r²SCAN+rVV10 gives cubic BaSrSb [No. 216] an unscreened Drude plasma frequency ħω_p of 2.74 eV, a lowest plasmon frequency of 0.88 eV, an interband absorption edge of 1.04 eV, an optical transparency window width ΔE above the plasmon of 0.16 eV, a total solar absorptance of an opaque surface of 71 % and a visible transmittance T_vis at a film thickness of 10 nm of 67 %.
r2SCAN predicts that HfNi6Si4 [P-6m2] has an unscreened Drude plasma frequency ħω_p of 3.14 eV, a smallest eigenvalue of the unscreened plasma frequency tensor of 2.86 eV, a lowest plasmon frequency of 19.54 eV, a total solar absorptance of an opaque surface of 48 %, a visible transmittance T_vis at a film thickness of 10 nm of 27 % and a spectral width of the indefinite-permittivity range of 0.00 eV.
r2SCAN predicts that La3Zn4Sn4 [Immm] has an unscreened Drude plasma frequency ħω_p of 2.91 eV, a smallest eigenvalue of the unscreened plasma frequency tensor of 2.69 eV, a lowest plasmon frequency of 12.89 eV, a total solar absorptance of an opaque surface of 46 %, a visible transmittance T_vis at a film thickness of 10 nm of 22 % and a spectral width of the indefinite-permittivity range of 0.00 eV.
r2SCAN gives cubic Mg2NiCu [No. 225] an unscreened Drude plasma frequency ħω_p of 7.23 eV, a lowest plasmon frequency of 13.87 eV, a LSPR quality factor −ε′/ε″ (λ = 633 nm) of 0.24, a total solar absorptance of an opaque surface of 27 %, a visible transmittance T_vis at a film thickness of 10 nm of 21 % and an absorptive part ε_2 of the interband dielectric function averaged from 800 to 2500 nm of 19.
r2SCAN gives tetragonal SrPdPtGe2 [No. 119] an unscreened Drude plasma frequency ħω_p of 5.28 eV, a smallest eigenvalue of the unscreened plasma frequency tensor of 5.12 eV, a lowest plasmon frequency of 14.21 eV, a LSPR quality factor −ε′/ε″ (λ = 633 nm) of 0.23, a total solar absorptance of an opaque surface of 40 % and a visible transmittance T_vis at a film thickness of 10 nm of 48 %.
r2SCAN predicts that MgIrPtIn [F-43m] has an unscreened Drude plasma frequency ħω_p of 5.53 eV, a lowest plasmon frequency of 15.96 eV, a LSPR quality factor −ε′/ε″ (λ = 633 nm) of 0.31, a total solar absorptance of an opaque surface of 38 %, a visible transmittance T_vis at a film thickness of 10 nm of 32 % and an absorptive part ε_2 of the interband dielectric function averaged from 800 to 2500 nm of 29.
r2SCAN gives Mg3Ag [P63/mmc] an unscreened Drude plasma frequency ħω_p of 7.24 eV, a lowest plasmon frequency of 10.75 eV, a LSPR quality factor −ε′/ε″ (λ = 633 nm) of 1.4, a total solar absorptance of an opaque surface of 19 %, a visible transmittance T_vis at a film thickness of 10 nm of 20 % and a spectral width of the indefinite-permittivity range of 0.00 eV.
r2SCAN predicts that orthorhombic Nb2Rh3Pt [No. 65] has an unscreened Drude plasma frequency ħω_p of 4.09 eV, a smallest eigenvalue of the unscreened plasma frequency tensor of 3.73 eV, a lowest plasmon frequency of 9.64 eV, a total solar absorptance of an opaque surface of 37 %, a visible transmittance T_vis at a film thickness of 10 nm of 11 % and a spectral width of the indefinite-permittivity range of 0.00 eV.
r2SCAN gives tetragonal Pt15CuZn4 [No. 123] an unscreened Drude plasma frequency ħω_p of 5.70 eV, a smallest eigenvalue of the unscreened plasma frequency tensor of 5.56 eV, a LSPR quality factor −ε′/ε″ (λ = 633 nm) of 0.52, a total solar absorptance of an opaque surface of 29 %, a visible transmittance T_vis at a film thickness of 10 nm of 19 % and a spectral width of the indefinite-permittivity range of 0.00 eV.
r2SCAN gives cubic Ba4Zn6F19 [No. 197] an unscreened Drude plasma frequency ħω_p of 1.95 eV, a lowest plasmon frequency of 1.27 eV, an interband absorption edge of 8.14 eV, an optical transparency window width ΔE above the plasmon of 6.87 eV, a total solar absorptance of an opaque surface of 81 % and a visible transmittance T_vis at a film thickness of 10 nm of 98 %.
r2SCAN gives Y2WRu5B2 [P4/mbm] an unscreened Drude plasma frequency ħω_p of 3.49 eV, a smallest eigenvalue of the unscreened plasma frequency tensor of 2.95 eV, a lowest plasmon frequency of 13.62 eV, a total solar absorptance of an opaque surface of 45 %, a visible transmittance T_vis at a film thickness of 10 nm of 15 % and a spectral width of the indefinite-permittivity range of 0.00 eV.
r2SCAN gives tetragonal Pd4Pt5Ga4 [No. 87] an unscreened Drude plasma frequency ħω_p of 3.79 eV, a smallest eigenvalue of the unscreened plasma frequency tensor of 3.59 eV, a LSPR quality factor −ε′/ε″ (λ = 633 nm) of 0.28, a total solar absorptance of an opaque surface of 38 %, a visible transmittance T_vis at a film thickness of 10 nm of 24 % and a spectral width of the indefinite-permittivity range of 0.00 eV.